Task: estimate the PBEsol result for an In-for-Pd substitution in Al₂PdTi₃ (Cmmm) (1 of 6 replaced).
Answer: mean density of states in a window of roughly ±0.4 eV centred on EF 0.986 states/eV per atom

Task: estimate the r²SCAN+SOC result for AuLaYZn (F-43m).
Answer: mean density of states in a window of roughly ±0.4 eV centred on EF 0.786 states/eV per atom

Q: What does r2SCAN give for a neutral Pd self-interstitial in AlCa₂Ge₃Pd₄ (P-4m2) (30 atoms per supercell)?
A: The mean density of states in a window of roughly ±0.4 eV centred on EF is 0.447 states/eV per atom.

Q: What does SG4 give for a Mo-for-Hf substitution (site 4 of 4) in CHf₄N₆Ti₃ (R3m) (25% Mo-doped)?
A: The mean density of states in a window of roughly ±0.4 eV centred on EF is 0.415 states/eV per atom.

Task: estimate the optPBE-vdW result for TiAu2 (I4/mmm).
Answer: mean density of states in a window of roughly ±0.4 eV centred on EF 0.701 states/eV per atom, spin polarization near the Fermi level 25.51 % and largest on-site spin moment 0.297 μ_B

Task: estimate the TM result for TaSe2 (Cmce).
Answer: mean density of states in a window of roughly ±0.4 eV centred on EF 0.670 states/eV per atom

Q: What does BEEF-vdW give for a vanadium-for-Ta substitution (site 1 of 2) in C₄HfTa₃ (I4/mmm) (1 of 12 replaced)?
A: The mean density of states in a window of roughly ±0.4 eV centred on EF is 0.309 states/eV per atom.

Task: estimate the r²SCAN+rVV10 result for C₃Nb₂SiV₂ (P3m1).
Answer: mean density of states in a window of roughly ±0.4 eV centred on EF 0.526 states/eV per atom

Task: estimate the optPBE-vdW result for paramontroseite vanadium(IV) oxide.
Answer: mean density of states in a window of roughly ±0.4 eV centred on EF 0.523 states/eV per atom, spin polarization near the Fermi level 89.88 % and largest on-site spin moment 1.027 μ_B

Task: estimate the r2SCAN result for an O-for-N substitution (next to 3 Sc and 3 Zr) in N₈Sc₃Zr₅ (R-3m) (1 of 16 replaced).
Answer: mean density of states in a window of roughly ±0.4 eV centred on EF 0.278 states/eV per atom

Task: estimate the LDA result for InNZr₂ (P6₃/mmc).
Answer: mean density of states in a window of roughly ±0.4 eV centred on EF 0.410 states/eV per atom

Q: What does HISS give for a Cu-for-Pt substitution in AuPt₂Sc₃ (P4/mmm) (1 of 8 replaced)?
A: The mean density of states in a window of roughly ±0.4 eV centred on EF is 0.415 states/eV per atom.

Task: estimate the HSE06 result for InRh₂Y₂ (C2/m).
Answer: mean density of states in a window of roughly ±0.4 eV centred on EF 0.483 states/eV per atom

Q: What does PBEsol give for a Br-for-S substitution in AsLa₈S₃Te₄ (R-3m) (1 of 6 replaced)?
A: The mean density of states in a window of roughly ±0.4 eV centred on EF is 0.519 states/eV per atom.

Task: estimate the optB88-vdW result for S₈Se₂TaW₄ (Cm).
Answer: mean density of states in a window of roughly ±0.4 eV centred on EF 0.241 states/eV per atom

Task: estimate the r2SCAN result for Sn₃Sr₂Zn₅ (Cmm2).
Answer: mean density of states in a window of roughly ±0.4 eV centred on EF 0.256 states/eV per atom

Task: estimate the HISS result for B₆Rh₈Sr₃ (Fmmm).
Answer: mean density of states in a window of roughly ±0.4 eV centred on EF 0.186 states/eV per atom

Task: estimate the r²SCAN+rVV10 result for F substituting for O (next to 6 Ba) in Ba3NiO5 (I4/mcm) (1 in 20).
Answer: mean density of states in a window of roughly ±0.4 eV centred on EF 0.364 states/eV per atom, spin polarization near the Fermi level -59.59 %, net spin magnetisation per cell 14.99 μ_B and largest on-site spin moment 1.961 μ_B

Q: What does r²SCAN+D3(BJ) give for a neutral S-on-W antisite (3-fold site) in ordered WVS₂.₅Te₁.₅ (Pm) (24 atoms per supercell)?
A: The mean density of states in a window of roughly ±0.4 eV centred on EF is 0.352 states/eV per atom.

Q: What does MS-B86bl give for Au₂CrPd₉ (P4/mmm) (remark: not the ground state)?
A: The mean density of states in a window of roughly ±0.4 eV centred on EF is 1.180 states/eV per atom, the spin polarization near the Fermi level is 16.71 % and the largest on-site spin moment is 3.091 μ_B.

Task: estimate the BEEF-vdW result for CoCu₃Ni₂Rh (P2₁/m).
Answer: mean density of states in a window of roughly ±0.4 eV centred on EF 0.959 states/eV per atom, spin polarization near the Fermi level -49.17 % and largest on-site spin moment 1.571 μ_B

Q: What does HISS give for the neutral O interstitial in AlMoRh₂ (P4/mmm) (32 atoms per supercell)?
A: The mean density of states in a window of roughly ±0.4 eV centred on EF is 0.221 states/eV per atom.

Task: estimate the PBEsol result for a neutral In vacancy (next to 6 As) in ordered InP₀.₂₅As₀.₇₅ (R-3m) (32 atoms per supercell).
Answer: mean density of states in a window of roughly ±0.4 eV centred on EF 0.528 states/eV per atom

Task: estimate the LDA result for BiY₅Zn₂ (I4/mcm).
Answer: mean density of states in a window of roughly ±0.4 eV centred on EF 1.002 states/eV per atom